First-principles data

GGA-PBEsol gives FrNa₂AsS₄ [I-42m] a calculated energy gap of 2.0 eV.
MS0 gives KCd₂InSe₄ [I-42m] (biaxial ε∥ = +1%, (001) plane) (remark: doubtful: it relaxed to a cell whose proportions differ from the given one's by over 8%) a V/N of 32 Å³ per atom.
SOGGA predicts that Ca₂PdAu [Fm-3m] (biaxial ε∥ = +1%, (110) plane) has a V/N of 22 Å³ per atom.
r²SCAN gives molybdenum (Mo) (uniaxially strained by +3% along [001], zero transverse strain) a mean nearest-neighbour distance of 2.756 Å, a d_min(Mo–first shell) of 2.756 Å and a d_max from Mo to its first coordination shell of 2.756 Å.
r²SCAN predicts that BaCaZnBiAs [Cmc21] has a V/N of 30 Å³ per atom.
GGA-PBEsol predicts that germanium carbide (GeC) [P-6m2] (biaxial ε∥ = -2%, (0001) plane) has a V/N of 12 Å³ per atom.
r2SCAN-L predicts that Ta₃Sn [Pm-3n] (uniaxially strained by -0.5% along [111]) has a D(E) averaged from about 0.2 eV below to about 0.2 eV above EF of 1.171 states/eV per atom.
TPSS gives W₄CuAl₅ [P4/mmm] a D(E) averaged from about 0.2 eV below to about 0.2 eV above EF of 0.597 states/eV per atom.
HSE06 predicts that Au₃ZnGa₂ [P4/mmm] (keeping the Ir₃ZnGa₂ lattice) has a calculated energy gap of 0.0 eV.
In the lab, unstrained Ag2ZnSiS4 (monoclinic, Pc) shows a density of 4.366 g/cm³ (calculated from X-ray cell). HSE06 predicts that kesterite Ag₂ZnSiS₄ (uniaxially strained by +0.8% along [110]) has a lattice constant a of 5.743 Å, a c of 10.25 Å, a theoretical density of 4.298 g/cm3, a mean nearest-neighbour distance of 2.274 Å, a d_min(Ag–first shell) of 2.554 Å and a d_max from Ag to its first coordination shell of 2.617 Å.
optB86b-vdW gives MgCuLa [P-62m] a V/N of 24 Å³ per atom.
r²SCAN gives Sr₄ZnS₅ [I4/mmm] a formation energy from the elements of -2.0 eV/atom.
HSE03 gives NbZn2 [I4/mmm] a vt (polycrystal) of 2.875 km s⁻¹ and a ΘD (elastic) of 382.6 K.
LDA predicts that TiPb₂O₆ [P-31m] has a formation energy from the elements of -1.8 eV/atom.
SCAN gives Zr₃Pd₄Sb₄ [I-42m] (remark: doubtful: it includes the strain energy of another functional's geometry) a formation energy from the elements of -0.9 eV/atom.
PET-OMAD-S (machine-learned potential) gives Al₅As₂Sb₃ [I-4m2] a stiffness matrix element C44 of 39.13 GPa, a Poisson's ratio (Voigt–Reuss–Hill average) of 0.272, an estimated Vickers hardness (empirical correlation) of 4.496 GPa, a longitudinal sound speed in the polycrystalline material of 4.834 km s⁻¹, a vt (polycrystal) of 2.704 km s⁻¹ and a ΘD (elastic) of 300.5 K.
PBEsol+U predicts that Cu₂MnZrSe₄ [Fmm2] has a magnetization M of 0.0 Bohr magnetons per atom.
GGA-PBEsol predicts that RbLi₇O₄ [P-43m] has a CBM effective mass of 0.56 m₀.
LDA gives hexagonal diamond elemental silicon (biaxial ε∥ = -1%, (11-20) plane) a lowest zone-center optical phonon frequency (negative if imaginary) of 88.26 cm⁻¹.
PET-MAD-S 1.6 (machine-learned potential) predicts that TiNbGe₂Si₂ [F222] has a V/N of 15 Å³ per atom.
PBEsol+DMFT gives HfVPtS6 [P3m1] a long-time d-shell moment in the paramagnet (maximum over sites) of 0.987 Bohr magnetons, a highest instantaneous on-site magnetic moment of the d electrons of 1.945 Bohr magnetons and a quasiparticle mass enhancement factor m*/mb of 1.845.
PET-OMAD-S (machine-learned potential) gives TaV₂SiC₄ [P3m1] a V/N of 12 Å³ per atom.
HSE06 predicts that CaPt₃Ga₄ [P4/mmm] has a calculated energy gap of 0.0 eV.
r²SCAN gives yttrium oxytelluride (Y₂O₂Te) [I4/mmm] (biaxial ε∥ = +0.8%, (110) plane) a strain energy of 1.204 meV atom⁻¹ and a mean biaxial stress (tension positive) of 1.380 GPa.
MS0 gives HfLiZn [P-6m2] a V/N of 16 Å³ per atom.
mTASK gives SnWMoTe₆ [Cm] a D(E) averaged from about 0.2 eV below to about 0.2 eV above EF of 0.277 states/eV per atom.
rVV10 gives Hf2PdTe3Se3 [R3] (remark: without LO-TO splitting) a top zone-centre optical mode of 198 cm⁻¹.
HSE06+D3(BJ) predicts that iodine dioxide fluoride (IO₂F) [Cc] (biaxial ε∥ = +2%, (010) plane) (remark: doubtful: it relaxed to a cell whose proportions differ from the given one's by over 8%) has a calculated energy gap of 4.4 eV.
HSE06 gives In3B2P2As3 [R3m] a V/N of 21 Å³ per atom.
PET-MAD-S 1.6 (machine-learned potential) predicts that WP₄ [C2/c] has a V/N of 16 Å³ per atom.
B3LYP gives MgZn₅O₆ [P-3m1] (uniaxially strained by -0.5% along [0001]) a calculated direct gap Eg,dir of 3.554 eV.
LAK predicts that Zr₃ON [R32] has a D(E) averaged from about 0.2 eV below to about 0.2 eV above EF of 0.397 states/eV per atom.